First-principles data

r²SCAN+D4 run on Zr5Te2 in I4/mmm, no. 139 finished: E_form = -0.6 eV atom⁻¹